1. Hf2ZrCN2 (I4mm): PET-OMat-S (machine-learned potential) cell volume per atom 12 Å3/atom
2. In4Al3GaO12 (R3): MACE-MPA-0 (machine-learned potential) cell volume per atom 11 Å3/atom